| Crystal | System | Theory | Remark | Result |
|---|---|---|---|---|
| He + Os system (two neutral atoms in free space) | lowest electronic state found, spin-unrestricted | scalar-relativistic r2SCAN | - | mean-square total spin ⟨S²⟩ at a distance of 0.1 Å 2.00; mean-square total spin ⟨S²⟩ at a distance of 0.125 Å 2.00; mean-square total spin ⟨S²⟩ at a distance of 0.15 Å 2.00; mean-square total spin ⟨S²⟩ at a distance of 0.2 Å 2.00; mean-square total spin ⟨S²⟩ at a distance of 0.25 Å 2.00; mean-square total spin ⟨S²⟩ at a distance of 0.3 Å 2.00 |
| one Mg atom on a free-standing pristine PtSe₂ monolayer with the octahedral 1T structure | - | HSE06+rVV10 on r2SCAN+rVV10 geometries | not checked against measurements; may not be converged | E_b for penetration through the sheet, from the most stable site 1.77 eV |